Computed values

Within r2SCAN, cubic ZrWMn4 in F-43m is found to have a mass density of 10.49 g/cc, a mean distance to the closest neighbouring atom of 2.533 Å, a lattice parameter a of 6.792 Å and a ⟨d_NN⟩ (Zr site, 16-fold coordination) of 2.846 Å.
monoclinic AuS in P21/c was studied in PET-MAD-S 1.6 (machine-learned potential), where its incompressibility equals 46 GPa.
orthorhombic HfTa3CN2 in Imm2 was studied in mBEEF (remark: doubtful: it includes the strain energy of another functional's geometry), where its formation enthalpy equals -0.94 eV/atom.
Within r2SCAN, Sn2Ge3SSe4 in R3m (+1.2% biaxial strain in the (10-10) plane) is found to have an E(ε) − E(0) of 0.956 meV/atom and a mean biaxial stress (tension positive) of 0.602 GPa.
Within HISS, C13H9NSe in P212121 is found to have a calculated minimum direct band gap of 3.476 eV.
rhombohedral CsCrTe2 in R3m (under 2 GPa) was studied in SCAN, where its largest local spin magnetic moment μ_spin equals 3.015 μB.
Ti4CoNiAl5 in Pm (-1% biaxial strain in the (010) plane) was studied in CHGNet 0.3.0 (machine-learned potential), where its E(ε) − E(0) equals 1.257 meV/atom and its mean biaxial stress (tension positive) equals -1.176 GPa.
Within EAM (force field), tetragonal Ta8Ni3Pt in I4122 is found to have an incompressibility of 167 GPa.